{"formula": "organosilicate glass (SiCOH) with CH2 as a quarter of its bridges (modelled as Si32C16O48H32)", "case": "reaction Si-O + H2S → Si-SH + H-O of one molecule with one Si-O bond, at one 1.62 Å bond picked as typical, with the attacked Si bonded to 4 O, and the leaving O to 2 Si at an angle of 136° to the bond", "xc": "PBE0-D3(BJ) on r²SCAN+rVV10 geometries", "remark": "not checked against measurements; the glass is a bond-switching model", "reactant complex energy with respect to the isolated molecule and the empty glass [eV]": 0.32}
{"formula": "amorphous Hf2Si2O5N2", "case": "reaction Hf-N + H2 → Hf-H + H-N of one molecule with one Hf-N bond, at one 2.41 Å bond picked as typical, with the attacked Hf bonded to 5 O and 3 N, and the leaving N to 2 Si and 2 Hf at angles of 90°, 97° and 129° to the bond", "xc": "r²SCAN on r²SCAN+rVV10 geometries", "remark": "not checked against measurements; a learned potential made the glass; the search is unsure in glasses with a metal", "reactant complex energy with respect to the isolated molecule and the empty glass [eV]": 0.57}